Task: estimate the PBEsol result for half-Heusler ScPtSb [F-43m, No. 216].
Answer: calculated density 9.56 g cm⁻³ and signed distance to the hull of all other phases (positive above) -235 meV per atom

Task: estimate the r2SCAN result for Mg2Ti3WN6 [R3m].
Answer: calculated density 6.58 g cm⁻³, signed distance to the hull of all other phases (positive above) 28 meV per atom, cohesive energy per atom 6.02 eV per atom and density of states at the Fermi level 0.21 per eV per atom

Task: estimate the r2SCAN result for SrAu2Al [Pnma].
Answer: calculated density 9.48 g cm⁻³, signed distance to the hull of all other phases (positive above) 45 meV per atom, cohesive energy per atom 3.77 eV per atom and density of states at the Fermi level 0.28 per eV per atom

Task: estimate the r2SCAN result for tetragonal palladium copper hydride (Pd4CuH2) [I4/m, No. 87].
Answer: calculated density 10.31 g cm⁻³, signed distance to the hull of all other phases (positive above) 39 meV per atom, cohesive energy per atom 3.63 eV per atom and density of states at the Fermi level 0.21 per eV per atom

Task: estimate the r2SCAN result for TlInSe2 [R-3m].
Answer: calculated density 7.27 g cm⁻³, signed distance to the hull of all other phases (positive above) 25 meV per atom and cohesive energy per atom 3.04 eV per atom
Experiment gives TlInSe2 (tetragonal, I4/mcm) a density of 7.18 g/cm³ (single crystal, 293 K).

Task: estimate the r2SCAN+rVV10 result for monoclinic sodium tin chloride (Na3SnCl7) [Cm, No. 8].
Answer: calculated density 2.31 g cm⁻³, signed distance to the hull of all other phases (positive above) 73 meV per atom and cohesive energy per atom 3.14 eV per atom

Q: What does r2SCAN give for monoclinic ordered Hf0.25Zr1.75O3S [P2_1, No. 4]?
A: The calculated density is 6.17 g cm⁻³, the signed distance to the hull of all other phases (positive above) is 39 meV per atom and the cohesive energy per atom is 7.08 eV per atom.

Task: estimate the r2SCAN result for OsZnGaGe [P42nm].
Answer: calculated density 9.43 g cm⁻³, cohesive energy per atom 4.19 eV per atom and density of states at the Fermi level 0.031 per eV per atom